Simulation summary

## reaction Ni(s) + H2O2(g) → NiO(s) + H2O(g)
RPBE//rev-vdW-DF2 results
remark: not checked against measurements
ZPE-uncorrected reaction energy (electronic energies only): -2.17 eV
Gibbs free energy of reaction at 200 °C and 1 bar partial pressure of each gas: -2.10 eV
Gibbs free energy of reaction at 300 °C and 1 bar partial pressure of each gas: -2.08 eV
Gibbs free energy of reaction at 400 °C and 1 bar partial pressure of each gas: -2.07 eV

## rhombohedral LaAlO$_3$, F$_{O}$-V$_{O}$ associate, most stable configuration on the diffusion path
HSE06 results
remark: rough, as the host's stress is far from linear; a rival form or path lies close; the pair may not be bound; not checked against measurements
minimum eigenvalue of the elastic dipole tensor P(q = +1), electron chemical potential at the VBM (positive for a defect that expands the host): -2.7 eV
intermediate principal component of the defect elastic dipole in charge state +1, Fermi energy at the valence-band maximum, positive for a defect that expands the host: 0.9 eV
largest principal value of the elastic dipole tensor in charge state +1 with the Fermi level at the VBM (positive for lattice expansion): 1.4 eV

## Pt(MeCp)Me3 adsorbed on chlorinated rutile TiO2(110), with 2.6 terminal Cl and 2.6 bridging Cl per nm², coverage 0.87 per nm², intact
r2SCAN+rVV10 results
surface deformation energy: 0.27 eV
energy cost of distorting the adsorbate from its free geometry to its adsorbed geometry: 0.19 eV
interaction energy (E$_{int}$) of the distorted fragments, adsorbate and surface: -1.49 eV
nonlocal dispersion contribution to the adsorption energy: -0.70 eV

## Mo(110)-(2×1)-O (θ = 1/2, 3-fold hollow sites), C atom (in C9H24HfN3; bonded to 2 H, N and C; one of 3 alike) of reacted Hf(NEtMe)4 (split into C9H24HfN3 (on Mo and O) and C3H8N (on Mo)), coverage = 0.55/nm2
PBEsol ΔSCF on r2SCAN+rVV10 geometries results
remark: not checked against measurements; other products may be lower; the hole is probably overscreened in this small cell; a charge-transfer final state, so the main line may lie higher
core-level C 1s binding-energy shift (relative to C bonded to 2 H, N and C in gaseous Hf(NEtMe)4, after adding the adsorbate-free surface's work function): 0.26 eV

## pristine p(2×2)-reconstructed Si(100) with buckled dimers, C atom (in C6H18N3Ti; bonded to 3 H and N; C-N 1.48 Å) of the adsorbed product of the step Ti(NMe2)4 → Ti(NMe2)3* + NMe2*, coverage = 0.85/nm2
r2SCAN ΔSCF on r2SCAN+rVV10 geometries results
remark: its lab check passed, but had no case like this; the product may have lower forms
BE(C 1s) relative to E$_{vac}$ of the surface prior to adsorption (single-line experimental calibration): 291.28 eV

## baddeleyite (ZrO$_2$), C$_{O}$-Y$_{Zr}$ associate, charge -1, at a 4-fold site of O, C1 symmetry, atom: the defect's C, with 1 O, 3 Zr and 1 Y as neighbours
r2SCAN results
Einstein wavenumber ν̃_E in the stiffest direction with the remaining atoms held fixed: 776 cm-1
single-atom vibrational frequency along the axis of intermediate stiffness with all other atoms frozen: 631 cm-1
lowest principal Einstein frequency of the atom with the rest of the lattice held fixed: 531 cm-1

## SiH2I2 adsorbed on Si-terminated IrSi(011) (axes b < a < c) precovered with 4.4 PF3 per nm², lateral cell area: 1.57 nm²
rev-vdW-DF2 results
remark: this method missed its lab check on clean surfaces
surface binding energy of the adsorbate, E$_b$ (negative if bound): -0.36 eV

## (10-14) facet of MnCl$_2$, reaction Mn(SMe2)* + 2 Cl* → Mn vacancy + MnCl2(SMe2)(g) at a top Mn atom (originally bonded to 5 Cl), A = 1.58 nm² per surface cell
RPBE//r2SCAN+rVV10 results
remark: not checked against measurements
etch product desorption energy: 0.77 eV

## gas-phase ion-pair formation e⁻ + CoCp(CO)(OH2) → CoCp(OH2)⁻ (rearranged) + CO⁺ + e⁻
r2SCAN-D4//ωB97X-D3(BJ) results
remark: not checked against measurements; a ground state's spin is unsure
thermochemical threshold at 0 K: 14.04 eV

## SiO2 on diamond(111), Si atom (bonded to 4 O at 1.61 to 1.62 Å; 4.5 Å into the amorphous SiO2 from the interface) in a stack
r2SCAN ΔSCF on HSE06 geometries results
remark: atoms' shifts narrowly missed their lab check; one small model of the interface; the frozen core made Si's shifts 12% too large in test molecules
ΔBE(Si 2p) vs. the amorphous SiO$_2$ interior mean: 0.00 eV

## zinc-blende GaAs (F-43m), Cu on Ga's site next to Sn on Ga's site, charge -1, atom: Cu with 4 As at 2.35 Å, part of the defect
PBEsol ΔSCF on r2SCAN geometries results
remark: such values missed their lab check, which had only other elements; one k-point can split like atoms by about 0.3 eV
Cu 2p core-level binding energy shift relative to substitutional Cu on the Ga site in charge state -2: 0.30 eV

## orthorhombic antipolar ZrO$_2$ (space group No. 61, Pbca) containing gallium on 6.25% of its cation sites and charge-balancing oxygen vacancies on 1.56% of its O sites, in-plane cell vectors of the polar phase's (001) plane scaled by 0% biaxial strain, own orientation of lowest energy, one special quasi-random Zr$_{30}$Ga$_2$O$_{63}$ cell
r2SCAN+rVV10 results
mean net Bader charge of Ga: 2.00 e
mean net Bader charge of Zr: 2.69 e
mean net Bader charge of O: -1.34 e

## amorphous In-Ga-Zn oxide (In:Ga:Zn = 1:2:1), nearest metal to an H on metal at an O vacancy holding one H (charge +1)
r2SCAN results
remark: such values missed their lab check; a learned potential made the glass; some sites include a lasting rearrangement of the glass
absolute ⁷¹Ga C_Q (highest of 18 sites where that metal is Ga): 32.7 MHz
1σ scatter in the magnitude of C_Q(⁷¹Ga) over 18 sites occupied by Ga: 8.4 MHz
mean absolute value of the quadrupole coupling C_Q of ⁷¹Ga at the 15 sites bonded to 3 O atoms and 1 H atoms: 21.3 MHz
mean absolute value of the quadrupole coupling C_Q of ⁷¹Ga at the 3 sites bonded to 4 O atoms and 1 H atoms: 18.3 MHz

## gaseous ScEt2(OH), name: diethyl(hydroxo)scandium
ωB97M-V without VV10//ωB97X-D3(BJ) results
remark: not checked against measurements
static electronic polarizability (α$_{xx}$ + α$_{yy}$ + α$_{zz}$)/3: 13.7 Å^3

## abstraction reaction SiCl(CH$_3$)$_3$ + SiCl$_3$ → Si(CH$_3$)$_3$ + SiCl$_4$ in the gas phase
ωB97X-D3(BJ) results
doublet TS entropy relative to isolated reactants (T = 298 K, p = 1 bar): -166.1 J/(mol K)
zero-point energy correction to the activation enthalpy from separated reactants (doublet pathway): 2.8 kJ mol⁻¹

## β-Si$_3$N$_4$(0001) with 6.0 NH$_2$/nm² and 6.0 NH/nm², band of the scissor of NH2 bonded to Si (one mode per cell) at the reacting site before the step N-H* + N-HfCl3* → (N)2HfCl2* + HCl (earlier: HfCl4 binds at N-H and loses Cl as HCl), A$_{cell}$ = 1.5 nm²
PBEsol results
remark: such values missed their lab check in r2SCAN+rVV10
harmonic vibrational frequency: 1475 cm-1